DFT results

Ru4CoIr7 [C2] (-3.6% uniaxial strain along [010]) was studied in LDA, where its N(E) within ~0.4 eV of EF equals 0.988 states/eV per atom.
Within HSE06, iridium dinitride [P21/c] ([010] axis strained uniaxially by +1%) is found to have a calculated band gap of 1.10 eV.
D019 MoCo3 [P63/mmc] was studied in TM, where its N(E) within ~0.2 eV of EF equals 0.656 states/eV per atom, its spin polarization near the Fermi level equals -10.68 % and its largest atomic spin magnetic moment equals 0.425 Bohr magnetons.
Li6WO6 [R-3] was studied in PBEsol, where its lowest optical phonon frequency at Γ (imaginary shown as negative) equals 171.8 cm⁻¹, its relative permittivity εr (electronic contribution, averaged over directions) equals 3.630, its static refractive index n(0) averaged over directions equals 1.905 and its birefringence Δn (ne − no) equals -0.018.
Within r2SCAN, WMoSi3C5 [R3m] ((0001) plane strained biaxially by -3%) is found to have an a of 3.005 Å, a c-axis lattice parameter of 41.62 Å, a D_calc of 6.490 g/cm^3, an average nearest-neighbor distance ⟨dNN⟩ of 1.889 Å, a minimum first-shell distance around Mo of 1.999 Å and a maximum distance from Mo to its first-shell neighbors of 2.113 Å.
FeNi2Au [R-3m] was studied in PET-OMat-S (machine-learned potential), where its compression modulus equals 162 GPa.
Within HSE06, Ti5Co6Cu [Immm] (-3% uniaxial strain along [001]) is found to have a N(E) within ~0.4 eV of EF of 0.383 states/eV per atom, a strain energy of 8.262 meV/atom and a uniaxial stress (tension positive) of -6.834 GPa.
Within PBEsol, K2TlBr3 [Immm] is found to have a ΔHf of -1.53 eV/atom.